First-principles data

* CuCo₃ in R3̄m, #166: EAM (force field) incompressibility 157 GPa
* Na₂PdAs₂ in Cmcm, #63: PET-OMat-S (machine-learned potential) incompressibility 25 GPa
* schuetteite (Hg₃SO₆) in P3₁21, #152, -1.2% isotropic strain within the (0001) plane: r2SCAN+D3(BJ) hole conductivity effective mass (directional harmonic mean) 1.572 m0, E(ε) − E(0) 2.681 meV per atom, average in-plane stress (σ_xx + σ_yy)/2 (tensile > 0) -2.261 GPa
* CuNiSe2 in P3m1, -1% biaxial strain in the (0001) plane: DFT-r2SCAN out-of-plane strain ε_⊥ for the (0001) orientation 0.817 %